r2SCAN with a full core hole gives an O atom (neighbours Ga at 1.87 Å (which has 4 O), Ga at 1.92 Å (4 O), Ga at 1.92 Å (4 O); 2.08 Å from the defect) at an O vacancy (charge +2; the missing O was bonded to 4 Ga; nearest metals Ga at 2.0 Å, Ga at 2.1 Å, Ga at 2.3 Å, Ga at 2.4 Å and Ga at 3.6 Å) in gallium zinc oxide (amorphous, 5 Ga per 1 Zn) (remark: such values missed their lab check; a learned potential made the glass) a shift of the onset of the O K-edge absorption (relative to the same atom without the defect) of 0.24 eV and a shift of the centroid of the O K-edge absorption (relative to the same atom without the defect) of -0.49 eV.
PBEsol on r2SCAN geometries gives Ge migration by the vacancy mechanism in Ti5Si3 in P63/mcm (starting from Ge on Ti's site and a vacancy of Ti, whose lowest pair has Ge moved to Si's site) (remark: the same calculation in r2SCAN missed its lab check; an upper bound) an activation energy of diffusion at a fixed vacancy concentration of 2.12 eV.
DFT-r2SCAN gives S on O's site next to Ta on Hf's site in monoclinic HfO2 in P21/c (in its lowest form at each charge) (remark: not checked against measurements) a relaxation volume (charge 0) of 2.3 Å³.
DFT-PBEsol predicts that diffusion of the In_Zn-V_Zn complex in zinc blende SZn in F-43m (path: the lowest for long-range travel, charge -1) (remark: a rival form or path lies close; not checked against measurements) has a lowest principal value of the saddle's elastic dipole less the ground state's orientation average (positive if it expands the crystal) of -2.7 eV, a middle principal value of the saddle's elastic dipole less the ground state's orientation average (positive if it expands the crystal) of 1.3 eV and a highest principal value of the saddle's elastic dipole less the ground state's orientation average (positive if it expands the crystal) of 3.7 eV.
DFT-r2SCAN gives Ge at the coincidence interface between Ru(0001) and bcc Ta(110) (1 solute per 0.76 nm², 6:5 surface unit cell match, twist angle 19.5°, Ta strain 0.2% and -1.8%) (remark: not checked against measurements; an idealized interface, with no sites tried inside the Ta; the conductor would break within itself first) a free-surface segregation energy from a substitutional site in bulk Ru (negative if bound) (solute on the Ta fracture surface) of -1.16 eV.
RPBE gives H_i at the (11-22) twin boundary in WC-type TaN (one solute per 0.84 nm² of boundary area) (remark: not checked against measurements) a segregation energy from an interstitial site in bulk TaN (negative if bound) (most stable site) of -1.44 eV.
DFT-r2SCAN gives In interstitial in a-La2O3 (charge state +2, averaged over the lowest-energy site in each cell) (remark: this method missed its lab check; a learned potential made the glass; an electronic state is unsure) a distance from In to its nearest atom of 2.08 Å.
DFT-r2SCAN predicts that an H atom (neighbours In at 1.85 Å (which has 4 O), In at 2.09 Å (5 O); nearest O at 2.69 and 2.76 Å) at interstitial H (charge -1; as H on metal; nearest metals In at 1.8 Å, In at 2.1 Å, Zn at 3.0 Å, In at 3.1 Å and In at 3.4 Å) in amorphous phase of In-Ga-Zn-O with 4:1:1 cation stoichiometry (remark: such values missed their lab check, which had only other elements; a learned potential made the glass; usually not the lowest form at this charge) has a quadrupole coupling C_Q of ²H of 0.049 MHz and a field-gradient asymmetry η of 0.29.
r2SCAN-D4/SMD//B3LYP-D4 gives the aqueous cleavage of the Si-Si bond of SiF2-Si on an edge of a ten-atom cage cut from silicon and capped with H, as on a (100) face (a cluster model of silicon) by NH2O⁻ (3 further explicit waters, etchant at 1 mol/L, associative path) (remark: this method missed its lab check) a Gibbs energy barrier at 25 °C (largest rise from the reactants or any minimum reached first) of 31.8 kJ/mol and a log10 of the Eyring rate per bond in s⁻¹ (25 °C, 1 mol/L of etchant) of 7.2.
DFT-r2SCAN gives polar orthorhombic (Pca21) HfO2 with Ca on 3.12% of the cation sites and Mo on 3.12% of the cation sites (stress-free, one quasi-random Hf30CaMoO64 cell, uniform polarization reversal through the tetragonal structure) (remark: not checked against measurements) a switching barrier of 56.7 meV per formula unit, an energy of the reversed state relative to the start, with the dopants left in place of -4.2 meV per formula unit and a spontaneous polarization (half the charge switched along c) of 50.8 μC/cm².
r2SCAN + transition-state theory with a kT/h prefactor predicts that an In dangling bond (backed by two As and one O) near the interface of Al2O3 on In-terminated InAs(001) (0.7 Å into the InAs from interface 2, the lower cation-terminated (001) face of InAs against Al2O3, total charge +1, reaction: In-H + H on an anion → bare In + H2) (remark: one path at one site in one model; not checked against measurements) has a log10 of the zero-point-corrected forward rate per second (at 125 °C) of 6.3 and a log10 of the zero-point-corrected forward rate per second (at 400 °C) of 9.2.
rev-vdW-DF2 predicts that the dissociation of adsorbed MoO2I2 into adsorbed MoO2I and I on I-precovered Mo(321) (5.4 I atoms per nm²) (supercell area of 1.11 nm²) (remark: this method missed its lab check on clean surfaces' barriers; the layer rearranges into a higher form than its reference, and a lower one may exist; the saddle has no imaginary mode on a rigid slab) has an activation barrier from the adsorbed reactant of 1.44 eV.